First-principles data

WMoRuRh (space group Pmmm) by r2SCAN meta-GGA → nearest neighbours (Mo–Ru) 2.73 Å, nearest neighbours (W–Rh) 2.73 Å
Cs₄SBrF (space group P2₁/m) by r²SCAN+rVV10 → nearest neighbours (Cs–F) 2.68 Å, nearest neighbours (Cs–S) 3.34 Å, nearest neighbours (Cs–Br) 3.63 Å
SrGa₄Te₇ (space group Pmn2₁) by r²SCAN+rVV10 → nearest neighbours (Ga–Te) 2.59 Å, nearest neighbours (Sr–Te) 3.35 Å
Ti6NbRu5 (space group Immm) by r2SCAN meta-GGA → nearest neighbours (Ti–Ru) 2.63 Å, nearest neighbours (Ti–Nb) 2.70 Å
Ca₂Rh₃Zn (space group R-3m) by r2SCAN meta-GGA → nearest neighbours (Rh–Zn) 2.60 Å, nearest neighbours (Ca–Rh) 3.02 Å
Hf4C2AsSe (space group P-6m2) by r2SCAN meta-GGA → nearest neighbours (Hf–C) 2.31 Å, nearest neighbours (Hf–As) 2.72 Å, nearest neighbours (Hf–Se) 2.77 Å
Pd₇As (space group Fm-3m) by r2SCAN meta-GGA → nearest neighbours (Pd–As) 2.77 Å, nearest neighbours (Pd–Pd) 2.77 Å
AcAu₂In₂ (space group I4/mmm) by r2SCAN meta-GGA → nearest neighbours (Au–Au) 2.76 Å, nearest neighbours (Au–In) 2.84 Å, nearest neighbours (Ac–Au) 3.45 Å
SrLa2YSe4 (space group P2/m) by r²SCAN+rVV10 → nearest neighbours (Y–Se) 2.93 Å, nearest neighbours (La–Se) 3.01 Å, nearest neighbours (Sr–Se) 3.01 Å
Mg6Pd3Ga (space group Cmc21) by r2SCAN meta-GGA → nearest neighbours (Mg–Pd) 2.64 Å, nearest neighbours (Mg–Ga) 2.72 Å
Ta₅Fe₄P₄ (space group I4/m) by r2SCAN meta-GGA → nearest neighbours (Fe–P) 2.26 Å, nearest neighbours (Ta–P) 2.56 Å
LaYGe3 (space group Cmcm) by r2SCAN meta-GGA → nearest neighbours (Ge–Ge) 2.51 Å, nearest neighbours (Y–Ge) 2.94 Å, nearest neighbours (La–Ge) 3.21 Å
Sr2Au5Ga3 (space group Ibam) by r2SCAN meta-GGA → nearest neighbours (Au–Ga) 2.53 Å, nearest neighbours (Sr–Au) 3.19 Å
CaMn2ZrO6 (space group R3) by r²SCAN+U → nearest neighbours (Mn–O) 1.91 Å, nearest neighbours (Zr–O) 2.07 Å, nearest neighbours (Ca–O) 2.30 Å
MgAgAuGa (space group F-43m) by r2SCAN meta-GGA → nearest neighbours (Ag–Ga) 2.80 Å, nearest neighbours (Mg–Ag) 2.80 Å, nearest neighbours (Mg–Au) 2.80 Å
MgBe₁₃ (space group Fm-3c) by r2SCAN meta-GGA → nearest neighbours (Be–Be) 2.12 Å, nearest neighbours (Mg–Be) 2.97 Å
B11 TiAu (space group P4/nmm) by r2SCAN meta-GGA → nearest neighbours (Ti–Au) 2.72 Å
AgNi2CoF8 (space group Cmmm) by r²SCAN+U → nearest neighbours (Ni–F) 1.97 Å, nearest neighbours (Co–F) 2.00 Å, nearest neighbours (Ag–F) 2.11 Å
Ba₂CuUS₅ (space group Cmc2₁) by r²SCAN+rVV10 → nearest neighbours (Cu–S) 2.27 Å, nearest neighbours (U–S) 2.54 Å, nearest neighbours (Ba–S) 3.00 Å
Ti₄CoGa₃ (space group Pmm2) by r2SCAN meta-GGA → nearest neighbours (Ti–Co) 2.32 Å, nearest neighbours (Ga–Ga) 2.55 Å, nearest neighbours (Co–Ga) 2.56 Å, nearest neighbours (Ti–Ga) 2.62 Å
HfMnRuIr (space group F-43m) by r2SCAN meta-GGA → nearest neighbours (Hf–Ru) 2.72 Å, nearest neighbours (Mn–Ir) 2.72 Å, nearest neighbours (Mn–Ru) 2.72 Å
VW₄Ir₅ (space group P4/mmm) by r2SCAN meta-GGA → nearest neighbours (V–Ir) 2.67 Å, nearest neighbours (W–Ir) 2.75 Å, nearest neighbours (Ir–Ir) 2.76 Å, nearest neighbours (W–W) 2.76 Å
KBaVF₆ (space group P3m1) by r²SCAN+U → nearest neighbours (V–F) 1.94 Å, nearest neighbours (Ba–F) 2.74 Å, nearest neighbours (K–F) 2.82 Å
Ti₅CoGa₄ (space group P4/mmm) by r2SCAN meta-GGA → nearest neighbours (Ti–Co) 2.56 Å, nearest neighbours (Ti–Ga) 2.78 Å
Ag₂NiCr₂S₆ (space group C2/m) by r2SCAN meta-GGA → nearest neighbours (Ni–S) 2.27 Å, nearest neighbours (Cr–S) 2.36 Å, nearest neighbours (Ag–S) 2.37 Å
RbAcAu2Sb2 (space group P-3m1) by r²SCAN+rVV10 → nearest neighbours (Au–Sb) 2.74 Å, nearest neighbours (Ac–Au) 3.40 Å, nearest neighbours (Rb–Sb) 3.77 Å
FeSc(AsO4)2 (space group I-4m2) by r²SCAN+U → nearest neighbours (As–O) 1.68 Å, nearest neighbours (Fe–O) 2.09 Å, nearest neighbours (Sc–O) 2.11 Å
CrRh₂ (space group I4/mmm) by r2SCAN meta-GGA → nearest neighbours (Cr–Rh) 2.64 Å
HfAuIn (space group F-43m) by r2SCAN meta-GGA → nearest neighbours (Au–In) 2.78 Å, nearest neighbours (Hf–Au) 2.78 Å
MnPdZn2 (space group Fm-3m) by r2SCAN meta-GGA → nearest neighbours (Mn–Zn) 2.63 Å, nearest neighbours (Pd–Zn) 2.63 Å
BaLa₃ (space group P4/mmm) by r2SCAN meta-GGA → nearest neighbours (La–La) 3.70 Å, nearest neighbours (Ba–Ba) 3.83 Å
ordered LaOI₀.₅Cl₀.₅ (space group P4mm) by r2SCAN meta-GGA → nearest neighbours (La–O) 2.37 Å, nearest neighbours (La–Cl) 3.19 Å, nearest neighbours (La–I) 3.51 Å